{"formula": "InGaZnO4 (amorphous)", "case": "H atom (neighbours Zn at 1.68 Å (which has 3 O), In at 1.99 Å (4 O); nearest O at 2.80 and 2.90 Å) at an O vacancy holding one H (charge -1; as H on metal; the missing O was bonded to 3 In and 1 Zn; nearest metals In at 1.7 Å, Zn at 1.7 Å, In at 2.1 Å, In at 2.5 Å and Ga at 3.6 Å)", "xc": "HSE06 on r2SCAN geometries", "remark": "such values missed their lab check, which had only other elements; a learned potential made the glass; it may ionize in a larger cell; metals trap two of the electrons, and in HSE06 such forms are almost never as stable as charge +1", "quadrupole coupling C_Q of ²H [MHz]": 0.046, "field-gradient asymmetry η": 0.53}
{"formula": "monoclinic HfO2", "sg": "P21/c, monoclinic", "case": "C_O–Li_i complex, charge 0, spin 1/2, on the O site with 4 Hf at a mean 2.20 Å, about C1 symmetry, nucleus: O with 4 Hf at 2.16 to 2.28 Å, 2.64 Å from the atom with the most spin", "xc": "r2SCAN on HSE06 geometries", "remark": "in a test radical the isotropic part was over 25% off the all-electron value", "isotropic ¹⁷O hyperfine coupling a [MHz]": -12.9, "axial ¹⁷O hyperfine coupling b (A∥ = a + 2b) [MHz]": -5.57}
{"formula": "ligand dissociation (Al(N(CH3)2)3F* → Al(N(CH3)2)2F* + N(CH3)2*) on the Al/Ru termination of RuAl(110)", "xc": "rev-vdW-DF2", "remark": "this method puts whole depositions too far uphill", "reaction energy (each species adsorbed separately) [eV]": -0.43}
{"formula": "surface reaction Al(C2H5)2F* → Al(C2H5)F* + C2H5* over Al-terminated D0_23-ZrAl3(110)", "xc": "RPBE//rev-vdW-DF2", "remark": "this method puts whole depositions too far uphill", "reaction energy (each species adsorbed separately) [eV]": -0.19}